Compound & Symmetry & System & Theory & Remark & Result \\
\hline
gas-phase reaction Hf(OEt)4 → HfH(OEt)3 + MeCHO & - & - & transition-state theory on ωB97M(2)//ωB97M-V & not checked against measurements; the saddle lies below the separated products & log10 k∞ (s⁻¹) at 200 °C -10.4; log10 k∞ (s⁻¹) at 300 °C -6.4; log10 k∞ (s⁻¹) at 400 °C -3.5 \\
amorphous In-Ga-Zn oxide (In:Ga:Zn = 4:1:1) & - & Ga atom (bonded to 5 O; 2.46 Å from the defect) at interstitial H (charge -1; as a hydroxyl; nearest metals Ga at 2.5 Å, In at 2.6 Å, In at 2.7 Å, Ga at 2.8 Å and In at 3.1 Å) & HSE06 on r2SCAN geometries & such values missed their lab check; a learned potential made the glass; metals trap two of the electrons, and in HSE06 such forms are almost never as stable as charge +1; includes a lasting rearrangement of the glass; the sign means little, as η is near 1 & ⁷¹Ga quadrupole coupling constant (C_Q) 10.0 MHz \\
rutile germanium oxide & - & B at the O position & DFT-HSE06 & a charge may not be stable; the host's gap may be too narrow & (+2/+3) charge transition level above the VBM 2.87 eV; (+2/+3) charge transition level below the CBM 0.93 eV; (+1/+2) charge transition level above the VBM 2.88 eV; (+1/+2) charge transition level below the CBM 0.92 eV \\
iridium monosilicide (IrSi) & Pnma, orthorhombic & migration of a lattice Ir atom into a neighboring V_Ir site, 3.04 Å jump with fractional vector 0, -0.5, -0.41 & LAK + a wind-force scattering model & the same calculation in r2SCAN missed its lab check; the crystal distorts easily, so it may depend on the cell; may depend on the cell's size; its sign is often wrong in transition metals & wind effective valence times resistivity, K, with the current parallel to the atomic jump (negative sign for a wind force along the electron flow) 259 μΩ cm \\
amorphous InGaZnO_x (In/Ga/Zn molar ratio 2/1/2) & - & In atom (neighbours O at 2.07, 2.09, 2.14, 2.25 and 2.29 Å; nearest metal Ga at 3.02 Å; 5.42 Å from the defect) at an O vacancy (charge +1; the missing O was bonded to 2 In, 1 Ga and 1 Zn; nearest metals Ga at 1.8 Å, Zn at 1.9 Å, In at 2.7 Å, In at 2.7 Å and Zn at 3.3 Å) & DFT-r2SCAN & a learned potential made the glass; this form is never the stable one in HSE06 & spin-up minus spin-down s-electron count in the atomic PAW sphere 0.001 electrons; α minus β p-electron population in the atom's PAW sphere 0.000 electrons; local d spin magnetization in the PAW sphere 0.000 electrons \\
lone Cu ad-atom on Pd(110) & - & - & RPBE & the same calculation in r2SCAN+rVV10 missed its lab check on barriers; the slab's magnetism may be an artefact & hopping barrier along the easiest diffusion direction 0.337 eV; hopping barrier in the direction with the second-lowest diffusion barrier 1.064 eV; adatom–substrate atom exchange barrier 0.469 eV \\
amorphous Ga2O3 & - & Ga atom (bonded to 6 O at 1.90 to 2.24 Å), defect-free, quenched sample 2 & LAK on r2SCAN geometries & such values missed their lab check; a learned potential made the glass & ⁷¹Ga quadrupole coupling constant (C_Q) -13.8 MHz \\
H-covered Ge(001)-2×1 & - & loss peak (mostly the antisymmetric Ge-H stretch of GeH2 bonded to two Ge) in the infrared difference spectrum (after less before, reacting groups only, field normal to the surface, 20 cm-1 line width) of the step H* + H* → H2(g) (with both atoms from the first of two neighbouring top atoms that aren't dimerised (GeH-H and GeH-H); each site atom also has an outer H), 2.6 nm² cell & r2SCAN+rVV10 & not checked against measurements; this method's intensities are noisy on Si and Ge, and weak ones by twofold or more; the product may have lower forms & IR int. loss (normalized per cell, height-matched single line) 23 km/mol \\